Computed values

We ran DFT (r2SCAN) on interstitial Si in WMo (space group Fd-3m) (remark: sensitive to the k-mesh) and found that its binding energy of a single interstitial Si atom is -6.19 eV.
When the Si_i defect in Fe2CoSn (space group F-43m) is calculated with DFT (r2SCAN) (remark: with the framework broken), the binding energy of a single interstitial Si atom is -3.55 eV.
When interstitial Si in Hg2BeTe3 (space group Cmc21) is calculated with r2SCAN+rVV10, the binding energy of a single interstitial Si atom is -2.33 eV, the ΔV on adding one Si atom is 24.2 Å^3 and the net cell magnetic moment change ΔM for one added Si atom is 0.00 μB.